Computed values

Nb2MoCu (space group P4/mmm, No. 123)
functional: DFT (r2SCAN)
volume per atom: 15.9 Å³/atom